DFT results

At the r2SCAN+U level, NiCrO4 (Cmcm) (at 600 K) shows a cutoff frequency for 50% of the phonon heat transport in 100 nm grains of 98 cm-1 and a cutoff frequency for 90% of the phonon heat transport in 100 nm grains of 220 cm-1. According to r2SCAN+U+rVV10 and HSE06, CoSb2F12 (P-1) has an ωLO,max of 725 cm-1. At the r²SCAN level, LaPdGa (Pnma) shows a phonon cutoff energy of 22 meV. At the r2SCAN+rVV10 and r2SCAN level, La3MgAlSe7 (P6_3) shows a band center of the strongest IR absorption of 163 cm-1, an IR intensity of the most intense mode of 959 km/mol, an IR intensity summed over all modes of 4065 km/mol and an ωLO,max of 398 cm-1. At the HSE06+SOC level, electron carriers in ordered Ga0.75Al0.25N (Pm) shows a thermopower S with 1e+18 carriers/cm³ at 900 K of -452 μV K⁻¹, a thermopower S with 1e+19 carriers/cm³ at 900 K of -259 μV K⁻¹ and a thermopower S with 1e+20 carriers/cm³ at 900 K of -98 μV K⁻¹. At the r2SCAN+SOC level, positive charge carriers (holes) in ErCl3 (C2/m) shows a maximum PF/τ at 300 K of 8.4 ×10¹⁰ W/(m K² s), a maximum PF/τ at 600 K of 15 ×10¹⁰ W/(m K² s) and a maximum PF/τ at 900 K of 19 ×10¹⁰ W/(m K² s). According to r2SCAN+U, Mn3SnO8 (P6_3mc) has a vibrational free energy at 50 K of 80 meV/atom, a vibrational free energy at 100 K of 79 meV/atom, a vibrational free energy at 200 K of 74 meV/atom, a vibrational free energy at 298 K of 63 meV/atom, a vibrational free energy at 600 K of -5 meV/atom and a vibrational free energy at 1000 K of -149 meV/atom. According to r2SCAN+rVV10, Sn2Te5 (C2/m) (at 300 K) has a median free path ℓ of the phonons that carry heat of 10 nm, a median group speed of heat-conducting phonon modes of 1.3 km/s and a median relaxation time of heat-carrying phonons of 8.9 ps.